Computed values

| compound | space group | system | functional | remark | A_iso(¹³⁹La) [MHz] | lanthanum-139 axial hyperfine parameter b (with A∥ = a + 2b) [MHz] |
|---|---|---|---|---|---|---|
| hexagonal La2O3 | P-3m1 | N on O's site next to Zr on La's site, charge +3, spin 1/2, on the O site with 4 La at a mean 2.39 Å, about C1 symmetry, nucleus: La with 7 O at 2.32 to 2.75 Å and 1 N at 3.26 Å, 3.26 Å from the atom with the most spin | PBEsol on HSE06 geometries | the isotropic part lacks core polarization | 17.6 | 7.68 |